Simulation summary

bare (100)-oriented copper surface, ordered monolayer of the sulfonic acid C12H26O3S (R-SO3H → RSO3* + ½ H2, R = dodecyl), 3.94 molecules per square nanometre, with 1 in the computational cell; optB88-vdW on rev-vdW-DF2 geometries (remark: not checked against measurements; noisy by about 0.05 eV); bare-surface work function Φ0: 4.84 eV